DFT results

Task: estimate the B2GP-PLYP-D3(BJ)//ωB97X-D3(BJ) result for gaseous RuBr4⁺ (doublet, cation of: ruthenium tetrabromide).
Answer: electronic energy difference E(quartet) − E(doublet) 0.43 eV

Q: What does DFT (PBEsol) give for rutile-structured TiO2 with Ti-site co-substitution of 1 Zn and 1 W per 8-f.u. supercell (stress-free P1 phase, most stable arrangement tested, ideal rutile frame with a ≤ b, single-domain state at fixed strain and 0 K) (remark: the same calculation in r2SCAN+rVV10 missed its lab check; functionals give different space groups; the cell is polar, so this may be a frozen ferroelectric's response; undoped rutile TiO2 comes out much too soft)?
A: The relative permittivity ε_r in the b direction from the D–E chord between ±1 MV/cm is 129, the induced polarization ΔP_b at 1 MV/cm (E ∥ b, polarity with the weaker response) is 10.20 μC/cm², the stored energy density at 1 MV/cm along the b axis for the stiffer field polarity is 4.51 J/cm³, the b-axis polarisation at 1 MV/cm relative to zero field (softer sense) is 12.48 μC/cm² and the b-axis energy storage density (ESD) at 1 MV/cm in the softer sense is 4.43 J/cm³.

Q: What does ωB97M-V//ωB97X-D3(BJ) give for the gas-phase abstraction Pt(MeCp)(CH3)3 + NH2 → Pt(cyclo[C(CH2)CHCHCHCH])(CH3)3 + NH3 (remark: this method missed its lab check on activation energies)?
A: The activation enthalpy at 298 K relative to the separated reactants on the doublet surface is 28.1 kJ mol⁻¹.

Task: estimate the ωB97M(2)//PBE0-D3(BJ) result for the gas-phase reaction SbH2(OH) → SbH + H2O (remark: not checked against measurements; the products need a change of spin).
Answer: ΔH^‡(298 K), single step 204.7 kJ mol⁻¹

Task: estimate the r2SCAN+rVV10 result for Hf0.5Zr0.5O2 (Pca2₁) doped with Ge at 6.25% of the cation sublattice ((111) film with ε_xx = ε_yy = 0% in the film plane, one Hf15Zr15Ge2O64 SQS supercell, homogeneous reversal, former spacer layers carrying the polarization afterwards and former polar layers acting as spacers) (remark: not checked against measurements; another path to the same state is lower).
Answer: ferroelectric switching barrier 51.2 meV per formula unit

Task: estimate the optB86b-vdW result for a two-layer H-MoTe2 slab with parallel orientation and AbA-BcB stacking order (P_⊥ = 1 GPa, sites bottom → top, anions uppercase) (remark: not checked against measurements; sensitive to the choice of valence shells).
Answer: vertical distance between the nearest atomic planes of adjacent layers 3.303 Å

Q: What does r2SCAN on r2SCAN+rVV10 geometries give for a C atom (in C2H6N; bonded to 3 H and N; one of 2 alike) of the adsorbed product of the step Hf(NMe2)4 → Hf(NMe2)3* + NMe2* on bare TiN(100) (coverage 0.86 per nm²) (remark: the program warned about the relaxation's electronic state; the product may have lower forms; the hole is probably overscreened in this small cell)?
A: The Bader charge on core-ionised C, counting the hole's positive charge is -0.75 e and the extra electrons in the adsorbate's Bader volumes with the core hole relative to the ground state (overestimate of charge transfer) is 0.60.

Q: What does hybrid DFT (HSE06) give for near-interface N vacancy in Al2O3/GaN(0001) (1.5 Å into the GaN from interface 1, the Ga face, (0001), of GaN against Al2O3, at a site bonded to 4 Ga, Fermi level at the VBM of GaN, against N2 molecules) (remark: one site in one model; the defect moves or rebonds away from this site; includes a wider rearrangement of the stack; not checked against measurements)?
A: The formation energy of the +2 charge state is -0.82 eV and the formation energy of the +1 charge state is 0.11 eV.

Task: estimate the harmonic transition-state theory on r2SCAN+rVV10//rev-vdW-DF2 result for the reaction SiCl3* → SiCl2* + Cl* on Si-terminated NbSi2(10-12) (remark: the same calculation in rev-vdW-DF2 missed its lab check on barriers).
Answer: log10 of the forward rate constant in s⁻¹ at 200 °C 10.9, log10 of the forward rate constant in s⁻¹ at 300 °C 11.1, log10 of the forward rate constant in s⁻¹ at 400 °C 11.3 and 300 °C reverse rate constant per site at unit coverages, log10(k/s⁻¹) 6.6

Task: estimate the transition-state theory on rev-vdW-DF2//r2SCAN+rVV10 result for the etch step *ReO2 + *O → ReO3(g) (the Re is an adatom, and takes O from the terrace) on Re(0001) with 8.6×10¹⁴ O/cm² on its terrace (in-plane supercell area: 1.05 nm2) (remark: not checked against measurements; a higher saddle may lie on the way; the products lie above the transition state).
Answer: log10 of the first-order rate constant k (s⁻¹) for crossing the barrier at 25 °C -5.9, log10 of the first-order rate constant k (s⁻¹) for crossing the barrier at 250 °C 2.4 and log10 of the first-order rate constant k (s⁻¹) for crossing the barrier at 600 °C 6.8

Task: estimate the HISS result for mercury incorporated on the hafnium sublattice (Hg_{Hf}) in baddeleyite-type hafnia (μ_tot(q = -3) = 1 μB, μ_tot(q = -4) = 0 μB, q = -3 in a metastable atomic configuration) (remark: one charge is never the lowest (negative U); it has rearranged away from the named sites; such values missed their lab check).
Answer: Franck–Condon relaxation energy in charge state -3 after a vertical transition from charge state -4 1.46 eV, Huang–Rhys factor for lattice relaxation after the charge-state change -4 → -3, evaluated in charge state -3 88, 1D effective phonon energy ħΩ, charge -3, -3/-4 CCD 14 meV, Franck–Condon relaxation energy in charge state -4 after a vertical transition from charge state -3 1.68 eV, Huang–Rhys factor for lattice relaxation after the charge-state change -3 → -4, evaluated in charge state -4 82 and 1D effective phonon energy ħΩ, charge -4, -3/-4 CCD 18 meV

Q: What does HSE06 on r2SCAN geometries give for an O atom (bonded to 2 In and 1 Ga; 3.85 Å from the defect) at interstitial H (charge -1; as a hydroxyl; nearest metals Ga at 2.5 Å, Ga at 2.7 Å, In at 2.8 Å, Ga at 3.2 Å and Zn at 3.2 Å) in amorphous InGaZnO4 (remark: such values missed their lab check; a learned potential made the glass; it may ionize in a larger cell; metals trap two of the electrons, and in HSE06 such forms are almost never as stable as charge +1; includes a lasting rearrangement of the glass)?
A: The ¹⁷O quadrupole coupling C_Q (eQV_zz/h) is 4.58 MHz.

Task: estimate the hybrid DFT (HSE06) result for a vacancy of Mg next to interstitial H in MgO in Fm-3m (charge +1, spin 1, about Cs symmetry, nucleus: O with 6 Mg at 2.08 to 2.14 Å, 5.11 Å from the atom with the most spin, mean of 2 alike) (remark: HSE06, which gave the structure, may spread the hole too far).
Answer: p-orbital spin population in the atom's PAW sphere 0.028 electrons

Q: What does rev-vdW-DF2 give for the reaction cyclo[CH(O)CHCHCHCH]* → cyclo[CCH(O)CHCHCH]* + H* on Rh(211) (remark: this method missed its lab check)?
A: The activation energy (E_a) relative to the adsorbed reactant state is 0.64 eV.

Q: What does r2SCAN+rVV10 give for the reaction Hf(NMe2)4 → Hf(NMe2)3* + NMe2* (Hf(NMe2)4 = tetrakis(dimethylamido)hafnium) at a full inhibitor layer of butyl(dimethylamino)dimethylsilane (bound by SiMe2(nBu)(NMe2) → SiC8H20N* + ½ H2; 2.0 per nm²) on W(110) (clean surface) (1.48 nm² periodic slab model)?
A: The QTAIM charge of the reacting W atom at the transition state is 0.31 e, the QTAIM charge of the reacting Hf atom at the transition state is 2.33 e and the QTAIM charge of the reacting N atom at the transition state is -1.18 e.

Q: What does ωB97M-V//ωB97X-D3(BJ) give for the reaction LaCl2(NCO)(g) + e⁻ → LaCl(NCO)⁻(g) + Cl(g) (remark: not checked against measurements)?
A: The thermodynamic energy threshold E_thr at 0 K is 4.04 eV.